Simulation summary

Compound; Space group; System; Method; Remark; Result
TiCrO4; Cmmm; (100) surface, 12.7 Å film; optB88-vdW; -; "average DOS within approximately ±0.2 eV of the Fermi level 0.361 states/eV per atom; spin polarization around the Fermi energy 100 %; highest spin moment of any atom 1.978 μ_B"
tantalum monophosphide (TaP); P-6m2; (11-20)-oriented surface, thickness t = 6.6 Å; WC; doubtful; average DOS within approximately ±0.2 eV of the Fermi level 0.505 states/eV per atom